Computed values

Formula & Symmetry & Case & Functional & Remark & Result \\
\hline
Cd2HgTe3 & Cc & (010) surface, 13.8 Å film & r2SCAN & - & ionization potential 5.41 eV \\
Ca1 Cl1 N1 Sr1 & R3m & - & r2SCAN & - & formation energy -1.74 eV per atom \\
ordered Mg$_{0.5}$Hg$_{0.5}$S(11$\bar{2}$0) surface & R$\bar{3}$m & 3.9 Å thick film & HSE06 & - & calculated smallest direct gap 3.902 eV \\
Ag3 Cu4 & I4mm & - & PBEsol & - & formation energy 0.07 eV per atom \\
Al1 Ca1 N3 Si1 & P2$_1$ & - & TASK & - & electron effective mass 1.18 m₀ \\
PdTe2 & P-3m1 & N substituting for Te, 1 in 18 & SOGGA & doubtful: it includes the strain energy of another functional's geometry & ΔE$_{sub}$ 3.94 eV \\
β-Ta$_2$N & - & $\mathrm{P_{N}}$ (site 2 of 2), 1 in every 9 substituted & r2SCAN & - & ΔE$_{sub}$ 3.05 eV \\
Ba1 O3 Pd1(100) surface & C2/m & 9.7 Å thick film & PBEsol & - & ionization potential 3.82 eV \\
Cl6 Na1 Rb2 Rh1 & P$\bar{3}$m1 & - & r2SCAN & - & formation energy -1.70 eV per atom \\
Al2 Fe3 V3 & R3m & neutral vanadium antisite on the Al site (next to 7 Fe and 7 V), 32 atoms per supercell & PBEsol & - & N(E) within ~0.4 eV of E$_F$ 0.689 states/eV per atom; degree of spin polarisation around E$_F$ -13.07 %; total spin magnetic moment of the cell 9.747 Bohr magnetons; largest on-site spin moment 1.347 Bohr magnetons \\
N1 Nb1 Ta1 & Cm & $\mathrm{S_{N}}$ (site 2 of 2), dopant: S, 16.7% & r2SCAN & - & a-axis lattice constant 5.381 Å; unit-cell edge length b 9.318 Å; lattice constant c 5.048 Å; average bond length at the dopant site (6 nearest neighbors) 2.342 Å; volume change per atom 4.971 % \\
Lu2AlNbO7 & Cm & neutral Lu vacancy, 33-atom cell, from the pure elements & MACE-MPA-0 (machine-learned potential) & - & E$_f$ 12.38 eV \\